Compound; Space group; Theory; Transverse speed of sound in a polycrystal [km/s]; Elastic Debye temperature [K]
NaLiCaBr4; Cm, No. 8; PBEsol+D3(BJ); 1.667; 188.8